Simulation summary

Q: What does rev-vdW-DF2 give for demicheleite-(Br) (bismuth sulfide bromide) [Pnma, orthorhombic] (+3.6% biaxial strain in the (010) plane, other dimensions held) (remark: doubtful)?
A: The hole effective mass m<sub>h</sub>* harmonically averaged over directions is 1.431 m_0.

Q: What does GGA-PBEsol give for Ca4Zr3O10 [I4/mmm]?
A: The hole effective mass m<sub>h</sub>* harmonically averaged over directions is 1.382 m_0.

Task: estimate the WC result for cubic sodium niobium oxide (NaNbO<sub>3</sub>) [Pm-3m, cubic] (at 4 GPa) (remark: doubtful).
Answer: hole effective mass m<sub>h</sub>* harmonically averaged over directions 1.575 m_0

Task: estimate the GGA-PBEsol result for orthorhombic KTlAu<sub>2</sub>I<sub>4</sub> [I222, orthorhombic] (-1.2% biaxial strain in the (010) plane).
Answer: hole effective mass m<sub>h</sub>* harmonically averaged over directions 2.753 m_0, strain energy 0.710 meV per atom and average in-plane stress (σ<sub>xx</sub> + σ<sub>yy</sub>)/2 (tensile > 0) -0.234 GPa

Q: What does rev-vdW-DF2 give for rhombohedral ZnAs<sub>2</sub>Te [R3m, rhombohedral] (+1% biaxial strain in the (0001) plane)?
A: The hole effective mass m<sub>h</sub>* harmonically averaged over directions is 0.247 m_0, the strain energy is 1.494 meV per atom and the average in-plane stress (σ<sub>xx</sub> + σ<sub>yy</sub>)/2 (tensile > 0) is 0.990 GPa.

Q: What does MGGAC give for triclinic C<sub>20</sub>H<sub>17</sub>N<sub>3</sub>O<sub>3</sub> [P1, triclinic] (at 4 GPa) (remark: doubtful)?
A: The hole effective mass m<sub>h</sub>* harmonically averaged over directions is 3.634 m_0.

Task: estimate the GGA-PBEsol result for orthorhombic Cu<sub>2</sub>ZnHfS<sub>4</sub> [Pmn2<sub>1</sub>, orthorhombic].
Answer: hole effective mass m<sub>h</sub>* harmonically averaged over directions 0.948 m_0

Task: estimate the DFT-LDA result for trigonal ordered In<sub>0.5</sub>Ga<sub>0.5</sub>N [P-3m1, trigonal] (on the lattice of InAlN2).
Answer: hole effective mass m<sub>h</sub>* harmonically averaged over directions 0.604 m_0

Task: estimate the WC result for triclinic ordered Sr<sub>0.5</sub>Ca<sub>0.5</sub>Ti<sub>2</sub>O<sub>5</sub> [P1, triclinic] (-3% biaxial strain in the (100) plane) (remark: doubtful).
Answer: hole effective mass m<sub>h</sub>* harmonically averaged over directions 3.106 m_0

Task: estimate the r²SCAN result for MgHg2ZnTe4 [Pmm2] (-1% uniaxial strain along [001]).
Answer: hole effective mass m<sub>h</sub>* harmonically averaged over directions 0.161 m_0, strain energy 0.242 meV per atom and uniaxial normal stress (compression negative) -0.254 GPa

Task: estimate the r2SCAN+D3(BJ) result for α-tungsten hexachloride (at 3 GPa).
Answer: hole effective mass m<sub>h</sub>* harmonically averaged over directions 0.784 m_0

Task: estimate the HLE16 result for Sc3In2Ga2N7 [R3m].
Answer: hole effective mass m<sub>h</sub>* harmonically averaged over directions 0.791 m_0

Task: estimate the TASK result for hexagonal TlHF<sub>2</sub> [P6<sub>3</sub>/mmc, hexagonal].
Answer: hole effective mass m<sub>h</sub>* harmonically averaged over directions 3.388 m_0

Task: estimate the GGA-PBEsol result for orthorhombic Cs<sub>2</sub>Ca<sub>2</sub>H<sub>2</sub>Cl<sub>3</sub>F [Cmme, orthorhombic] (remark: doubtful).
Answer: hole effective mass m<sub>h</sub>* harmonically averaged over directions 2.712 m_0

Task: estimate the AM05 result for R-Nb2O5 [C2/m] (+1.5% biaxial strain in the (100) plane).
Answer: hole effective mass m<sub>h</sub>* harmonically averaged over directions 2.030 m_0, strain energy 3.948 meV per atom and average in-plane stress (σ<sub>xx</sub> + σ<sub>yy</sub>)/2 (tensile > 0) 3.135 GPa

Task: estimate the r²SCAN result for tetragonal cadmium metaborate (CdB<sub>2</sub>O<sub>4</sub>) [I4/m, tetragonal] (-3.6% uniaxial strain along [001], other dimensions held).
Answer: hole effective mass m<sub>h</sub>* harmonically averaged over directions 1.479 m_0, strain energy 18.01 meV per atom and uniaxial normal stress (compression negative) -15.25 GPa